First-principles data

## amorphous HfO2 with 6.7 F/nm², top Hf atom (originally bonded to 5 F and 1 O) carrying 3 I (the surface has 3 F fewer), 1.19 nm² surface cell
r2SCAN+rVV10 results
remark: a state may be metastable; one patch of a glass that a learned potential made; the surface is metastable, as it has a lower form
Bader charge of the Hf atom: 2.50 e
total Bader charge of the ligands: -1.80 e
outward displacement of the Hf atom: 0.21 Å
length of the Hf atom's shortest bond to the surface: 1.88 Å
number of the Hf atom's remaining bonds to the surface: 3

## (100) HfF4, top Hf atom (originally bonded to 6 F) carrying 2 py (py = pyridine), 1.52 nm² surface cell
r2SCAN+rVV10 results
remark: a state may be metastable
Bader charge of the Hf atom: 2.88 e
total Bader charge of the ligands: 0.29 e
outward displacement of the Hf atom: 0.17 Å
length of the Hf atom's shortest bond to the surface: 2.07 Å
number of the Hf atom's remaining bonds to the surface: 5